CCSD(T) with measured sublimation enthalpies gives the reaction Ir(CH2CHCHCH2)Cp(g) + 31/10 N2H4(g) → Ir(s) + 31/5 HCN(g) + 3 H2(g) + 14/5 CH4(g) a 298 K reaction enthalpy of 0.49 eV.
CCSD(T) with measured sublimation enthalpies gives the reaction Rh(acac)(CO)2(g) + 9/2 chd(g) → Rh(s) + 9/2 C6H6(g) + 4 CO(g) + 2 H2(g) + 3 CH4(g) (acac: acetylacetonate, chd: 1,3-cyclohexadiene) a 298 K reaction enthalpy of -1.34 eV.
CCSD(T) with measured sublimation enthalpies and rev-vdW-DF2's formation energy of the solid gives the reaction TiCpCl3(g) + 2 SiCl4(g) + 13 H2(g) → TiSi2(s) + 5 CH4(g) + 11 HCl(g) a 298 K reaction enthalpy of 3.27 eV.
ωB97M-V with measured sublimation enthalpies predicts that the reaction 1/2 AlH3(N(CH3)3)(g) + 1/2 [Cu(Me-amd)]2(g) → Cu(s) + 1/2 AlH2(Me-amd)(g) + 1/2 HMe-amd(g) + 1/2 N(CH3)3(g) (HMe-amd: N,N'-dimethylacetamidine, Me-amd: N,N'-dimethylacetamidinate) (remark: this method missed its lab check) has a 298 K reaction enthalpy of -0.88 eV.
ωB97M(2) with measured sublimation enthalpies gives the reaction Ni(Me-amd)2(g) + 7 CH3CH(CH3)OH(g) → Ni(s) + 7 CH3C(CH3)O(g) + 2 N2(g) + 8 CH4(g) (Me-amd: N,N'-dimethylacetamidinate) (remark: the same calculation in ωB97M-V missed its lab check) a 298 K reaction enthalpy of -2.97 eV.
ωB97M(2) with measured sublimation enthalpies and rev-vdW-DF2's formation energy of the solid predicts that the reaction Sc(Me-amd)Cp2(g) + 1/3 Si3H8(g) → ScSi(s) + 2 CpH(g) + C2H4(g) + 2 HCN(g) + 11/6 H2(g) (Me-amd: N,N'-dimethylacetamidinate) (remark: the same calculation in ωB97M-V missed its lab check) has a 298 K reaction enthalpy of 5.60 eV.
ωB97M-V with measured sublimation enthalpies predicts that the reaction Ru(CH2CHCHCH2)(PhEt)(g) → Ru(s) + cyclo[C(CHCH2)CHCHCHCHCH](g) + 2 C2H4(g) (PhEt: ethylbenzene) (remark: this method missed its lab check) has a 298 K reaction enthalpy of 0.11 eV.
ωB97M(2) with measured sublimation enthalpies and rev-vdW-DF2's formation energy of the solid gives the overall reaction 5 MoO2Cl2(g) + 3 SiCl4(g) + 21 H2(g) ⟶ Mo5Si3(s) + 22 HCl(g) + 10 H2O(g) (remark: the same calculation in ωB97M-V missed its lab check) a 298 K reaction enthalpy of 4.75 eV.
CCSD(T) with measured sublimation enthalpies and rev-vdW-DF2's formation energy of the solid predicts that the reaction Ti(N(CH3)2)3Cp(g) + SiCl4(g) → TiSi(s) + 4 C2H4(g) + 3 HCN(g) + 4 HCl(g) has a 298 K reaction enthalpy of 9.20 eV.
CCSD(T) with measured sublimation enthalpies predicts that the reaction Pt(CH3)2(cod)(g) + 25/4 O2(g) → Pt(s) + 10 CO(g) + 13/2 H2(g) + 5/2 H2O(g) (cod: 1,5-cyclooctadiene) has a 298 K reaction enthalpy of -19.26 eV.